Simulation summary

PET-OMat-S (machine-learned potential) gives W2CoNi2Si4 (P3m1) a bulk modulus of 176 GPa.

GGA-PBEsol gives Sc6MnTeSe (P-62m) a net magnetic moment of 0.03 μB/atom.

r²SCAN predicts that Hg2Zn3S3Te2 (R3m) has a volume of 25.7 Å³/atom.

GGA-PBEsol gives MgPd5Ga2 (I4/mmm) (on the lattice of MgPd5Cd2) a calculated band gap of 0.00 eV.

PBEsol+U predicts that SrNiYTaO6 (F-43m) has a calculated band gap of 2.22 eV.

GGA-PBEsol predicts that BeZn4Se3Te2 (Imm2) has a volume of 23.4 Å³/atom.

r2SCANh predicts that Rb2PuO2Cl4 (C2/m) (+1.6% biaxial strain in the (001) plane) has a net magnetic moment of 0.22 μB/atom.

HSE predicts that FeS6F2 (P-1) (spins alternating (010) planes) has a calculated band gap of 2.59 eV.